With PBE, we obtain for SnGe (P63mc) (at 6 GPa) an enthalpy relative to the zinc blende structure of 14.74 meV/atom.